Relaxed structures from a DFT study of these cases:
- (cyclopentadienyl)tris(dimethylamido)hafnium adsorbed on a full inhibitor layer of 1-octanethiol (bound by OctSH → C8H17S* + ½ H2; 5.7 per nm²) on bare Ru(0001)
- the reaction HfCp(NMe2)3 → C11H22HfN3* + H* (by C-H scission; HfCp(NMe2)3 = (cyclopentadienyl)tris(dimethylamido)hafnium) at a full inhibitor layer of 1-octanethiol (bound by OctSH → C8H17S* + ½ H2; 5.7 per nm²) on bare Ru(0001)
- the reaction HfCp(NMe2)3 → Hf(C5H5)(NMe2)2* + NMe2* (HfCp(NMe2)3 = (cyclopentadienyl)tris(dimethylamido)hafnium) at a full inhibitor layer of 1-octanethiol (bound by OctSH → C8H17S* + ½ H2; 5.7 per nm²) on bare Ru(0001)
- the reaction [C8H17S]* + HfCp(NMe2)3 → NMe2* + [C8H17S]Hf(C5H5)(NMe2)2 (HfCp(NMe2)3 = (cyclopentadienyl)tris(dimethylamido)hafnium) at a full inhibitor layer of 1-octanethiol (bound by OctSH → C8H17S* + ½ H2; 5.7 per nm²) on bare Ru(0001)
- (cyclopentadienyl)tris(dimethylamido)hafnium adsorbed on a full inhibitor layer of 1-octanethiol (bound by OctSH → C8H17S* + ½ H2; 5.7 per nm²), less one molecule per cell, on bare Ru(0001)
- the reaction HfCp(NMe2)3 → C11H22HfN3* + H* (by C-H scission; HfCp(NMe2)3 = (cyclopentadienyl)tris(dimethylamido)hafnium) at a full inhibitor layer of 1-octanethiol (bound by OctSH → C8H17S* + ½ H2; 5.7 per nm²), less one molecule per cell, on bare Ru(0001)
- the reaction [C8H17S]* + HfCp(NMe2)3 → NMe2* + [C8H17S]Hf(C5H5)(NMe2)2 (HfCp(NMe2)3 = (cyclopentadienyl)tris(dimethylamido)hafnium) at a full inhibitor layer of 1-octanethiol (bound by OctSH → C8H17S* + ½ H2; 5.7 per nm²), less one molecule per cell, on bare Ru(0001)
- the reaction HfCp(NMe2)3 → Hf(C5H5)(NMe2)2* + NMe2* (HfCp(NMe2)3 = (cyclopentadienyl)tris(dimethylamido)hafnium) at a full inhibitor layer of 1-octanethiol (bound by OctSH → C8H17S* + ½ H2; 5.7 per nm²), less one molecule per cell, on bare Ru(0001)

They can include metastable forms and reference structures, such as a clean host or a free molecule. Learned potentials proposed many of the starting structures, and made any amorphous part.

A slab (C64H136Ru100S8), relaxed in r2SCAN+rVV10 with the first 50 atoms held:
308
Lattice="13.485 0 0 -6.7425 11.6784 0 0 0 32.5" pbc="T T F"
Ru 0 1.557 6
Ru 2.697 1.557 6
Ru 5.394 1.557 6
Ru 8.091 1.557 6
Ru 10.788 1.557 6
Ru -1.349 3.893 6
Ru 1.348 3.893 6
Ru 4.045 3.893 6
Ru 6.742 3.893 6
Ru 9.439 3.893 6
Ru -2.697 6.229 6
Ru 0 6.229 6
Ru 2.697 6.229 6
Ru 5.394 6.229 6
Ru 8.091 6.229 6
Ru -4.046 8.564 6
Ru -1.349 8.564 6
Ru 1.348 8.564 6
Ru 4.045 8.564 6
Ru 6.742 8.564 6
Ru -5.394 10.9 6
Ru -2.697 10.9 6
Ru 0 10.9 6
Ru 2.697 10.9 6
Ru 5.394 10.9 6
Ru 1.348 0.779 8.126
Ru 4.045 0.779 8.126
Ru 6.742 0.779 8.126
Ru 9.439 0.779 8.126
Ru 12.136 0.779 8.126
Ru 0 3.114 8.126
Ru 2.697 3.114 8.126
Ru 5.394 3.114 8.126
Ru 8.091 3.114 8.126
Ru 10.788 3.114 8.126
Ru -1.349 5.45 8.126
Ru 1.348 5.45 8.126
Ru 4.045 5.45 8.126
Ru 6.742 5.45 8.126
Ru 9.439 5.45 8.126
Ru -2.697 7.786 8.126
Ru 0 7.786 8.126
Ru 2.697 7.786 8.126
Ru 5.394 7.786 8.126
Ru 8.091 7.786 8.126
Ru -4.046 10.121 8.126
Ru -1.349 10.121 8.126
Ru 1.348 10.121 8.126
Ru 4.045 10.121 8.126
Ru 6.742 10.121 8.126
Ru 5.398 1.548 10.233
Ru 2.694 1.561 10.231
Ru 8.084 1.56 10.236
Ru -1.35 3.901 10.244
Ru 4.038 3.883 10.249
Ru 9.439 3.891 10.238
Ru -2.693 6.233 10.247
Ru 0.004 6.236 10.238
Ru 8.091 6.234 10.231
Ru 4.044 8.569 10.242
Ru -2.709 10.905 10.23
Ru -0.011 10.903 10.233
Ru 2.707 10.911 10.235
Ru 5.398 10.893 10.231
Ru 0 1.549 10.25
Ru 10.793 1.552 10.251
Ru 1.36 3.894 10.264
Ru 6.749 3.908 10.25
Ru 2.689 6.247 10.279
Ru 5.407 6.231 10.255
Ru 1.349 8.544 10.276
Ru -4.05 8.572 10.252
Ru -1.333 8.559 10.27
Ru 6.736 8.56 10.251
Ru -5.405 10.895 10.252
Ru 1.349 0.735 12.344
Ru 4.051 0.778 12.294
Ru 6.722 0.795 12.325
Ru 9.45 0.761 12.315
Ru 12.147 0.783 12.331
Ru -0.018 3.077 12.302
Ru 2.698 3.128 12.332
Ru 5.39 3.149 12.3
Ru 8.109 3.124 12.309
Ru 10.79 3.141 12.303
Ru -1.381 5.429 12.306
Ru 1.39 5.422 12.341
Ru 4.037 5.432 12.277
Ru 9.431 5.448 12.31
Ru -2.741 7.793 12.326
Ru 5.42 7.799 12.325
Ru 8.073 7.818 12.338
Ru -4.053 10.12 12.286
Ru -1.372 10.14 12.318
Ru 1.344 10.137 12.285
Ru 4.059 10.15 12.305
Ru 6.777 10.142 12.284
Ru 6.708 5.449 12.352
Ru 2.737 7.8 12.352
Ru 0 7.809 12.568
S 8.085 1.59 14.023
S -0.039 6.017 14.011
S 9.396 6.969 14.03
S -0.006 9.616 14.046
S 2.731 1.389 14.077
S -1.231 2.26 14.125
S 4.205 8.705 14.082
S 5.842 4.364 14.255
H 3.708 5.679 14.437
C 4.372 5.105 15.112
H 0.127 0.784 15.41
H -3.157 11.262 15.402
H 3.781 4.257 15.47
H 6.545 10.165 15.562
C 3.117 0.531 15.684
C -0.549 1.587 15.71
H 9.64 3.389 15.657
H 4.079 10.428 15.717
C 7.942 2.088 15.788
H 7.155 2.848 15.789
C -0.222 6.307 15.819
C 9.505 6.613 15.822
H 5.629 6.668 15.81
C 4.526 9.433 15.768
C -0.137 10.105 15.818
H -0.654 11.068 15.768
H -3.262 5.79 15.895
H -0.83 7.21 15.901
H 1.838 10.906 15.9
H 4.937 1.617 16.003
H 1.015 3.021 15.98
H 1.734 7.16 15.977
H 8.52 6.242 16.121
H -2.679 8.284 16.105
H 2.158 0.323 16.166
H 12.082 1.153 16.24
H -0.802 5.461 16.196
C 4.855 6.014 16.225
H 6.445 8.523 16.171
C 5.972 9.509 16.229
H 7.598 1.214 16.342
H 9.99 1.817 16.348
C 9.247 2.623 16.335
H -0.794 9.386 16.313
C 4.007 1.401 16.546
C 0.145 2.649 16.537
H 1.64 5.486 16.495
C 1.108 6.444 16.526
H 4.029 6.665 16.531
H 3.943 8.823 16.463
H 1.72 9.262 16.489
C 1.212 10.23 16.494
C -3.527 7.818 16.622
H -4.317 8.575 16.644
H 3.515 2.369 16.7
H -0.532 3.5 16.668
H 6.097 4.508 17.153
C 5.388 5.29 17.453
C 9.064 3.188 17.739
H 8.473 4.112 17.686
C 5.981 10.02 17.673
H 5.601 11.05 17.694
H 1.186 1.242 17.808
H -1.877 11.522 17.779
H 7.253 0.002 17.932
C 4.31 0.781 17.907
C 0.561 2.137 17.912
H 10.983 4.161 17.865
H 6.953 6.677 17.942
H -5.415 10.558 17.893
C 1.082 10.744 17.926
H 4.56 4.773 17.958
H -2.412 6.57 17.966
C 0.917 6.9 17.969
C -3.124 7.404 18.031
H 0.393 7.864 17.975
H 3.025 11.667 17.999
H 2.21 3.493 18.203
H 2.897 7.703 18.2
H 6.021 2.026 18.32
H 8.473 2.486 18.344
H -1.615 8.905 18.345
H 5.255 9.43 18.251
H 3.368 0.503 18.397
C 6.06 6.253 18.423
H 7.679 8.935 18.44
C 7.309 9.968 18.42
H -0.334 1.815 18.462
H 10.957 2.522 18.49
C 10.38 3.456 18.453
H 0.251 6.199 18.489
H 0.489 10.038 18.521
H -4.002 7.005 18.556
H 5.391 7.104 18.607
H 2.986 10.038 18.644
C 2.423 10.979 18.608
C 1.304 3.177 18.739
C 2.218 7.032 18.745
C 5.086 1.728 18.814
H 0.68 4.074 18.833
H 2.724 6.058 18.783
H 4.511 2.654 18.936
C -2.498 8.512 18.865
H -3.193 9.354 18.956
H 7.108 4.77 19.584
H 9.711 4.973 19.831
C 6.45 5.632 19.755
C 7.143 10.476 19.849
H 6.78 11.512 19.822
C 10.2 3.991 19.867
H 8.489 0.821 19.969
H 2.306 1.786 20.044
C 2.279 11.541 20.015
H 6 0.238 20.073
H 11.004 0.695 20.126
C 1.682 2.685 20.129
H -1.292 4.769 20.101
H -1.413 7.158 20.13
H 1.533 8.544 20.109
C 5.394 1.145 20.185
H 5.552 5.23 20.241
H 8.038 7.011 20.214
C 2.027 7.565 20.156
C -2.093 8.013 20.245
H 6.345 9.895 20.333
H -4.288 10.991 20.257
H 9.513 3.33 20.414
H 3.321 4.048 20.429
H 4.031 8.32 20.35
H 7.033 2.472 20.64
C -1.978 4.099 20.638
H -0.539 9.451 20.63
H 1.64 10.874 20.611
C 10.348 0.059 20.735
H 4.457 0.82 20.657
H 0.773 2.373 20.66
H -1.488 3.117 20.651
C 7.132 6.617 20.695
H 1.34 6.909 20.707
C -5.096 10.41 20.721
H -2.983 7.619 20.753
H -4.736 9.375 20.774
H 4.122 10.773 20.822
H 6.477 7.484 20.852
C 3.332 7.698 20.927
C 2.41 3.733 20.957
H 1.782 4.631 21.033
H 3.807 6.712 21.014
C 6.105 2.122 21.113
C -1.434 9.059 21.131
H 5.486 3.018 21.244
H -2.107 9.914 21.255
H 8.159 5.148 21.877
H 9.698 1.654 22.012
H -2.626 5.585 22.048
C 7.505 6.013 22.041
H 1.032 0.286 22.068
C 10.189 0.679 22.116
C -2.151 4.598 22.066
C -5.348 10.932 22.13
H 2.706 9.295 22.217
H 7.072 0.647 22.331
H 12.216 1.431 22.26
H 3.434 2.384 22.281
H -0.122 5.32 22.302
C 3.158 8.301 22.314
C 2.779 3.26 22.356
H -0.354 7.669 22.357
C 6.428 1.521 22.474
H 6.602 5.618 22.52
H 9.103 7.398 22.515
C -1.044 8.508 22.497
H 5.192 9.015 22.52
H 10.64 3.935 22.598
H 7.322 10.353 22.581
H -3.305 11.468 22.615
H 9.506 0.063 22.715
H 4.368 4.698 22.68
C -0.833 4.674 22.824
C 11.51 0.842 22.852
H 5.504 1.141 22.927
H 1.875 2.917 22.872
H -0.375 3.685 22.911
H 2.441 7.698 22.886
H 0.486 9.973 22.943
H 8.013 2.908 22.993
C 8.188 7.007 22.97
H -1.934 8.086 22.982
C -4.123 10.873 23.03
H 5.232 11.55 23.04
C 4.472 8.406 23.075
H -3.763 9.847 23.139
C 3.458 4.348 23.176
H 4.921 7.419 23.217
H 7.538 7.861 23.179
H 2.798 5.212 23.296
C 7.093 2.505 23.425
C -0.409 9.549 23.406
H 6.436 3.351 23.636
H -1.099 10.373 23.6
H 11.381 1.345 23.813
H -0.965 5.073 23.832
H 8.461 6.55 23.923
H -4.339 11.26 24.029
H 4.34 8.86 24.059
H 3.735 3.997 24.172
H 7.351 2.033 24.376
H -0.116 9.121 24.366
